orthorhombic O8Ta3 (space group Pmma) / r2SCAN+rVV10//rev-vdW-DF2 (remark: not checked against measurements; open d shells are described poorly without a U) / enthalpy of formation: -2.9 eV atom⁻¹